Computed values

LaCuAg3Si2 in Amm2 | r2SCAN | density of states within about 0.2 eV of the Fermi level 0.313 states/eV per atom
Ta₂MoSe₄Te₂ in P3m1, biaxially strained by +1.5% in the (0001) plane | HSE12s+SOC | density of states within about 0.2 eV of the Fermi level 0.411 states/eV per atom
Ru₂As₃N in Pm | MVS | density of states within about 0.2 eV of the Fermi level 0.125 states/eV per atom
Ni₇Ge in P-6m2, biaxially strained by +1.2% in the (0001) plane | r2SCAN | density of states within about 0.2 eV of the Fermi level 1.250 states/eV per atom | spin polarisation near the Fermi level -69.80 % | largest spin moment on one atom 0.800 μB
AsAlNSb in P3m1, in the InAlNSb lattice | r²SCAN+D3(BJ) | density of states within about 0.2 eV of the Fermi level 0.307 states/eV per atom
Ir₃Ni₂Cu in P4mm | PBEsol | density of states within about 0.2 eV of the Fermi level 1.437 states/eV per atom
Gd₂B₃C₂ in Cmmm | r²SCAN+SOC | density of states within about 0.2 eV of the Fermi level 0.261 states/eV per atom | largest spin moment on one atom 6.795 μB | largest orbital moment on one atom, in size 0.008 μB
Ta₂MoS₄Se₂ in P3m1 | HSE06+D3(BJ) | density of states within about 0.2 eV of the Fermi level 0.431 states/eV per atom
Pd₄In₃ in I4/mmm, in the Ag₄In₃ lattice | PBEsol (remark: doubtful) | density of states within about 0.2 eV of the Fermi level 0.420 states/eV per atom
BaAg₂As₂ in I4/mmm, in the BaMn₂As₂ lattice | AM05 | density of states within about 0.2 eV of the Fermi level 0.481 states/eV per atom
Ti2MoC2 in P-6m2 | WC | density of states within about 0.2 eV of the Fermi level 0.440 states/eV per atom
V₂PdSi₂ in P4/mbm, biaxially strained by -2.25% in the (001) plane | r2SCAN | density of states within about 0.2 eV of the Fermi level 0.828 states/eV per atom | energy relative to the unstrained cell 12.68 meV/atom | mean in-plane stress, positive in tension -7.020 GPa